First-principles data

1. amorphous InGaZnO<sub>4</sub> with a low mass density of 5.53 g cm⁻³, Ga atom (bonded to 5 O; 3.92 Å from the defect) at an O vacancy holding one H (charge +1; as H on metal; the missing O was bonded to 3 In and 1 Ga; nearest metals Ga at 1.9 Å, In at 2.2 Å, In at 2.4 Å, In at 2.6 Å and Zn at 3.3 Å): r2SCAN (remark: not checked against measurements; a learned potential made the glass; includes a lasting rearrangement of the glass; without the cell's charged background, about 0.2 eV higher per unit of positive charge; with the core hole its sign may differ) Ga 1s BE shift (initial state only) vs. mean Ga BE of the defect-free film 0.05 eV, Ga 1s binding energy shift in the initial-state approximation, relative to the same atom without the defect -0.02 eV